r2SCANh predicts that HgCd7Si8As4P12 (P1) has a formation energy per atom of -0.26 eV per atom.